Calculated properties

V_O+H+F near the interface of amorphous SiO₂ on amorphous InGaZnO₄ (at a depth of 1.3 Å in amorphous InGaZnO₄ from interface 1) was studied in HSE06 hybrid DFT (remark: one site in one model; a lower structure may be missing; not checked against measurements), where its passivation energy E_pass with H₂ and F₂ molecules as atom reservoirs, negative for exothermic, at mid-gap E_F of amorphous InGaZnO₄ equals -4.85 eV and its passivation reaction energy (negative if exothermic) from HF (Fermi level at mid-gap of amorphous InGaZnO4) equals -1.95 eV.